DFT results

r2SCAN, from the optical spectrum predicts that N3 Ti2 Zr2 in #12 has a ħω_p (Drude) of 3.70 eV.

r2SCAN with the gap of HSE06, with independent particles predicts that Ag1 In1 Mg2 S4 in #8 has a largest principal refractive index at 1310 nm of 2.23.